Calculations on monoclinic PbCsPSe4 in #11 with r2SCAN+rVV10 yield a first-neighbor distance r(P–Se) of 2.20 angstrom, a first-neighbor distance r(Pb–Se) of 3.01 angstrom and a first-neighbor distance r(Cs–Se) of 3.56 angstrom.
With r2SCAN+rVV10, we obtain for rhombohedral CdMg3Br8 in #166 an average volume per atom of 27.2 Å^3/atom.
With r2SCAN + spin-orbit coupling, we obtain for orthorhombic (NH4)2Cd3(SO4)3(OH)2·2H2O in #36 a spin splitting ΔEVB of 0.00 meV and a conduction-band spin splitting of 0.00 meV.
With r2SCAN meta-GGA, we obtain for hexagonal AlHfAu2 in #194 a formation energy from the elements of -0.52 eV atom⁻¹.